Computed values

Calculations on cubic NbPt₃ in Pm3̄m, cubic with DFT (r2SCAN) yield a density of states within about 0.2 eV of the Fermi energy of 1.291 states/eV per atom and an average electron speed at the Fermi level of 2.614 10⁵ m/s. With r2SCAN+SOC, we obtain for cubic ZrW in Fd3̄m, cubic a density of states within about 0.2 eV of the Fermi energy of 1.062 states/eV per atom and an average electron speed at the Fermi level of 5.203 10⁵ m/s. With DFT (r2SCAN), we obtain for hexagonal TaIr₃ in P6₃/mmc, hexagonal a density of states within about 0.2 eV of the Fermi energy of 0.335 states/eV per atom. With mTASK, we obtain for LuO2 in P-1 (on the lattice of LaO2) (remark: doubtful: a control may not isolate what it is meant to, or may not be quite as described) a density of states within about 0.2 eV of the Fermi energy of 0.293 states/eV per atom. Calculations on 2H-VS₂ with r2SCAN-L yield a density of states within about 0.2 eV of the Fermi energy of 0.261 states/eV per atom, a spin polarisation in the vicinity of the Fermi level of -58.66 % and a largest local spin magnetic moment μ_spin of 0.915 Bohr magnetons. With DFT-LDA, we obtain for rhombohedral BaCu₃Si in R3m, rhombohedral a density of states within about 0.2 eV of the Fermi energy of 0.318 states/eV per atom. With v2-sregTM, we obtain for PdPtSi2 in Pmn21 (on the lattice of CoPtSi2) a density of states within about 0.2 eV of the Fermi energy of 0.253 states/eV per atom. With DFT (PBEsol), we obtain for monoclinic Ti₄CO in P2/m, monoclinic a density of states within about 0.2 eV of the Fermi energy of 0.918 states/eV per atom. With DFT (PBEsol), we obtain for Hf2RhAu3 in P4mm (+1% uniaxial strain along [110]) a density of states within about 0.2 eV of the Fermi energy of 0.442 states/eV per atom, a strain energy per atom of 1.417 meV per atom and a uniaxial stress (tension positive) of 2.634 GPa. With HISS, we obtain for NbTi3C4 in Pmmm a density of states within about 0.2 eV of the Fermi energy of 0.166 states/eV per atom. With hybrid DFT (HSE06), we obtain for PtRhB2 in I-4m2 (at 4.5 GPa) a density of states within about 0.2 eV of the Fermi energy of 0.335 states/eV per atom and an average electron speed at the Fermi level of 6.604 10⁵ m/s. Calculations on Ti3N in P6322 with DFT (r2SCAN) (remark: doubtful: the average over energy may be far from the value at the Fermi level itself, and can even change the other way) yield a density of states within about 0.2 eV of the Fermi energy of 0.473 states/eV per atom.